{"formula": "NaPSe3", "sg": "P-1", "case": "neutral Na vacancy, 30-atom cell, from the pure elements", "xc": "r2SCAN meta-GGA", "remark": "doubtful: it includes the strain energy of another functional's geometry", "ΔEf [eV]": 3.2}
{"formula": "Ti8C3N5", "sg": "P-1", "case": "neutral N vacancy (site 1 of 3), 32-atom cell, from the pure elements", "xc": "r2SCAN meta-GGA", "ΔEf [eV]": 3.1}
{"formula": "Cu₃SiTe₄", "sg": "#121", "case": "neutral Cu vacancy defect (site 2 of 2), 32-atom supercell, elemental reference states", "xc": "r2SCAN meta-GGA", "ΔEf [eV]": 0.7}
{"formula": "Ge7C", "sg": "Imm2", "case": "neutral Cu interstitial, 32-atom cell, C-rich", "xc": "GGA-PBEsol", "ΔEf [eV]": 0.7}
{"formula": "Hf₂NiCu₃Ga₂", "sg": "#156", "case": "neutral Cu-on-Ga antisite (next to 6 Cu), 32-atom supercell, elemental reference states", "xc": "PET-OMAD-S (machine-learned potential)", "ΔEf [eV]": 1.0}
{"formula": "La₅GaTe₈", "sg": "#82", "case": "neutral La vacancy defect (site 1 of 2), 28-atom supercell, elemental reference states", "xc": "r2SCAN meta-GGA", "ΔEf [eV]": 6.0}
{"formula": "HfZrSSe₃", "sg": "#164", "case": "neutral S-on-Se antisite (site 3 of 3), 48-atom supercell, elemental reference states", "xc": "r2SCAN+rVV10+SOC", "remark": "doubtful: it includes the strain energy of another functional's geometry", "ΔEf [eV]": -0.5}
{"formula": "UPd₂S₄", "sg": "#15", "case": "neutral Pd vacancy defect, 28-atom supercell, elemental reference states", "xc": "GGA-PBEsol", "ΔEf [eV]": 0.7}